First-principles data

Formula  Symmetry  System  Functional  Remark  Tensile surface stress averaged over directions [N/m]
La<sub>5</sub>Bi<sub>2</sub>O<sub>12</sub> (lanthanum bismuth oxide)  C2/m  (110) face, half a layer of LaO<sub>2</sub> termination above 2 O  r²SCAN  -  0.4
NiPdSi<sub>2</sub> (nickel palladium silicide)  P2<sub>1</sub>/m  (10-1) face, Si termination above Si and NiPd  r²SCAN  -  3.1
Ba<sub>3</sub>Zn<sub>4</sub>Si<sub>2</sub> (barium zinc silicide)  C2/m  (20-1) face, Zn termination above Ba  r²SCAN  -  0.2
Ce-Ga compound Ce<sub>3</sub>Ga  Pm-3m  (110) face, half a layer of Ce termination above CeGa  r²SCAN  -  1.8
Ca-In compound CaIn  I4/mmm  (101) face, 2 In termination above Ca  r²SCAN  -  0.3
C<sub>8</sub>H<sub>7</sub>NdO<sub>9</sub>  P-1  (011) face, H termination above half a layer of H and O  r2SCAN+rVV10  4f levels left out  0.1
SrMo<sub>2</sub>(PO<sub>4</sub>)<sub>3</sub>  R-3c  (10-14) face, O termination above O and Mo  r²SCAN  -  0.1
La<sub>2</sub>Pd<sub>4</sub>Pt<sub>2</sub>B (lanthanum palladium platinum boride)  I4/mmm  (101) face, LaPd<sub>2</sub>Pt termination above B  r²SCAN  -  3.6